Calculated properties

Calculations on the reaction N(surface) + 3/2 Cl2(g) → 3 Cl(surface) + 1/2 N2(g) on initially clean β-Si₃N₄(101̄0) with 4.5 N/nm² replaced by Cl (3 Cl per N) (surface area of 1.32 nm² per cell) with rev-vdW-DF2//r²SCAN+rVV10 (remark: not checked against measurements; a rebuilt layer, which a real surface needn't reach) yield an average reaction energy from zero to this coverage of -5.59 eV.

With rev-vdW-DF2//r²SCAN+rVV10, we obtain for the reaction O(surface) + F2(g) → 2 F(surface) + 1/2 O2(g) on initially unmodified, bare monoclinic HfO₂(1̄11) in which 6.9 O per square nanometre have each given way to 2 F (surface area of 1.31 nm² per cell) (remark: not checked against measurements) an average reaction energy from zero to this coverage of -4.64 eV.

Calculations on the reaction H2O(g) → O(surface) + H2(g) on Pt(111) surface carrying 3.7 adsorbed oxygen atoms per nm², with no termination before adsorption (surface area of 0.80 nm² per cell) with RPBE//r²SCAN+rVV10 (remark: r2SCAN+rVV10 missed its lab check; r2SCAN+rVV10's magnetism here may be an artefact) yield an average reaction energy from zero to this coverage of 1.56 eV.

With RPBE//r²SCAN+rVV10, we obtain for the reaction O(surface) + 2 HCl(g) → 2 Cl(surface) + H2O(g) on initially bare wurtzite ZnO(101̄0) with 1.5 O per 100 Å² each replaced by 2 Cl (surface area of 1.34 nm² per cell) (remark: not checked against measurements) an average reaction energy from zero to this coverage of -1.82 eV and a mean ΔE_rxn from 0.7 nm⁻² up to this coverage of -1.78 eV.

With RPBE//r²SCAN+rVV10, we obtain for the reaction O(surface) + 2 HCl(g) → 2 Cl(surface) + H2O(g) on Cl-substituted anatase TiO₂(101), with 7.8 O/nm² of the initially bare surface replaced by 2 Cl per O (surface area of 1.16 nm² per cell) (remark: not checked against measurements; a rebuilt layer, which a real surface needn't reach) an average reaction energy from zero to this coverage of -0.12 eV and a mean ΔE_rxn from 5.2 nm⁻² up to this coverage of -0.61 eV.

Calculations on the reaction 1/2 S2(g) → S(surface) on Ru(0001) surface carrying 15.9 adsorbed sulfur atoms per nm², with no termination before adsorption (surface area of 0.76 nm² per cell) with r²SCAN+rVV10 (remark: this method missed its lab check; a rebuilt layer, which a real surface needn't reach) yield an average reaction energy from zero to this coverage of -2.08 eV and a mean ΔE_rxn from 11.9 nm⁻² up to this coverage of -0.94 eV.

Calculations on the reaction H(g) → H(surface) on H adsorbed on clean Si(100)-p(2×2) with tilted dimers, 8.5 atoms/nm² (surface area of 1.18 nm² per cell) with r²SCAN+rVV10 (remark: this method missed its lab check on metals; a rebuilt layer, which a real surface needn't reach) yield an average reaction energy from zero to this coverage of -3.22 eV.

With HSE06//r²SCAN+rVV10, we obtain for the reaction OH(surface) + HBr(g) → Br(surface) + H2O(g) on rearranged form of amorphous Al2O3 with OH, after replacing 0.9 OH per nm² by Br (1.11 nm² cell) (remark: not checked against measurements; one patch of a glass that a learned potential made) an average reaction energy from zero to this coverage of -0.37 eV.

With RPBE//r²SCAN+rVV10, we obtain for the reaction H(g) → H(surface) on Ir(111) surface carrying 3.9 adsorbed hydrogen atoms per nm², with no termination before adsorption (surface area of 0.76 nm² per cell) (remark: r2SCAN+rVV10 missed its lab check) an average reaction energy from zero to this coverage of -2.68 eV.

Calculations on the reaction N(g) → N(surface) on Mo(110) surface carrying 7.2 adsorbed nitrogen atoms per nm², with no termination before adsorption (surface area of 0.84 nm² per cell) with RPBE//r²SCAN+rVV10 (remark: r2SCAN+rVV10 missed its lab check) yield an average reaction energy from zero to this coverage of -6.37 eV.

Calculations on the reaction O(surface) + 2 HF(g) → 2 F(surface) + H2O(g) on initially bare monoclinic ZrO2(-111), after replacing 3.0 O per nm² by 2 F each (1.33 nm² cell) with rev-vdW-DF2//r²SCAN+rVV10 (remark: not checked against measurements) yield an average reaction energy from zero to this coverage of -2.07 eV and a mean ΔE_rxn from 1.5 nm⁻² up to this coverage of -1.85 eV.

Calculations on the reaction H(g) → H(surface) on Al(111) surface carrying 29.0 adsorbed hydrogen atoms per nm², with no termination before adsorption (surface area of 0.83 nm² per cell) with RPBE//r²SCAN+rVV10 (remark: r2SCAN+rVV10 missed its lab check; a rebuilt layer, which a real surface needn't reach) yield an average reaction energy from zero to this coverage of -2.09 eV.